HgCdSSe (space group R3m)
functional: GGA-PBEsol
frequency of the lowest Γ-point optical mode (negative values denote imaginary frequencies): 28.57 cm^-1

TiMgO3 (space group I4/mcm)
functional: SevenNet-0 (machine-learned potential)
frequency of the lowest Γ-point optical mode (negative values denote imaginary frequencies): -260.4 cm^-1

VGaPb2O6 (space group P4/mmm)
functional: PET-MAD-S 1.6 (machine-learned potential)
frequency of the lowest Γ-point optical mode (negative values denote imaginary frequencies): -408.4 cm^-1

CuAu-ordered InGaSb2 (space group P-4m2)
functional: CHGNet 0.3.0 (machine-learned potential)
frequency of the lowest Γ-point optical mode (negative values denote imaginary frequencies): 38.26 cm^-1

alpha-quartz SiO2 (space group P3221), biaxially strained by +2% in the (0001) plane
functional: non-SCC DFTB (tight binding)
frequency of the lowest Γ-point optical mode (negative values denote imaginary frequencies): 96.65 cm^-1

BiSbI6, ultrathin sheet
functional: GGA-PBEsol
frequency of the lowest Γ-point optical mode (negative values denote imaginary frequencies): 26.25 cm^-1

Rb2MoCl6 (space group Fm-3m)
functional: r2SCAN meta-GGA
frequency of the lowest Γ-point optical mode (negative values denote imaginary frequencies): 44.39 cm^-1

AlHgCaLi (space group F-43m)
functional: SevenNet-l3i5 (machine-learned potential)
frequency of the lowest Γ-point optical mode (negative values denote imaginary frequencies): 69.85 cm^-1